Simulation summary

Al4BP5 (R3m), at the lattice parameters of Al4BAs5
functional: DFT-r2SCAN
lowest optical-branch frequency at the BZ center (negative for an imaginary mode): 81.97 cm^-1

Ga8NP7 (P-4m2), at the lattice parameters of Al8NP7
functional: optB88-vdW
calculated bandgap energy: 0.66 eV

Mo2Ag2Cu (I4mm), +2.4% uniaxial strain parallel to [001]
functional: DFT-r2SCAN
V/N: 15.4 Å^3/atom

bismuth oxide fluoride (R-3m), at the lattice parameters of ErOF
functional: DFT-PBEsol
lowest optical-branch frequency at the BZ center (negative for an imaginary mode): 77.22 cm^-1

BSiAsN4 (R3)
functional: DFT-r2SCAN
direction-averaged hole mass mh (harmonic mean): 1.309 m_0

Zn6MgS6Se (R3m)
functional: PET-OMat-S (machine-learned potential)
lowest optical-branch frequency at the BZ center (negative for an imaginary mode): 30.52 cm^-1

Ca2SeTe (R3m)
functional: HSE06+BSE
lowest direct exciton binding energy: 0.380 eV
EX (lowest bright state): 2.815 eV
n at 589 nm including e–h interaction: 2.780

Cd4S3Se (I4/mmm)
functional: DFT-r2SCAN
lowest optical-branch frequency at the BZ center (negative for an imaginary mode): 52.20 cm^-1

Mg4ZnO5 (I4/mmm)
functional: DFT-PBEsol
lowest optical-branch frequency at the BZ center (negative for an imaginary mode): 130.6 cm^-1
direction-averaged optical dielectric constant: 3.560
directionally averaged lattice thermal conductivity κL at 300 K: 20.08 W m-1 K-1
κph(300 K) perpendicular to the c axis: 22.42 W m-1 K-1
mean phonon thermal conductivity κph at 300 K, excluding phonon-isotope scattering: 20.95 W m-1 K-1
n_avg (long-wavelength limit, mean over directions): 1.887

zirconium monosilicide (Pm-3m)
functional: LAK
remark: doubtful: it includes the strain energy of another functional's geometry
total energy with respect to the Cmcm structure: 719.5 meV atom⁻¹

chalcopyrite silver gallium diselenide
functional: PET-MAD-S 1.6 (machine-learned potential)
lowest optical-branch frequency at the BZ center (negative for an imaginary mode): 30.26 cm^-1

PbCdZn6Se8 (P-42m)
functional: LMBJ
electron band mass: 0.28 m_0